Calculated properties

## SnSiO$_{4}$ (space group I-4)
HSE results
calculated band gap E$_{g}$: 5.24 eV

## AlB$_{15}$As$_{8}$P$_{8}$ (space group C2)
r2SCANh results
calculated band gap E$_{g}$: 1.64 eV

## Sr$_{7}$W$_{4}$O$_{19}$ (space group C2/m)
HSE results
calculated band gap E$_{g}$: 4.24 eV

## Sc2InS4 (space group C2/m)
r2SCANh results
calculated band gap E$_{g}$: 2.63 eV

## CaF2 (space group Fm-3m)
PBE0 results
calculated band gap E$_{g}$: 10.13 eV
measured: band gap = 12.0 eV (298 K)

## WSiO5 (space group Cc)
HSE results
calculated band gap E$_{g}$: 4.56 eV

## tetragonal BIT
r2SCAN+rVV10 results
calculated band gap E$_{g}$: 2.06 eV
measured: Bi4Ti3O12 (phase not stated): band gap = 3.1 eV

## Ho$_{3}$ONSe$_{2}$ (space group C2/m)
DD-RSH-CAM results
remark: 4f levels left out
calculated band gap E$_{g}$: 3.34 eV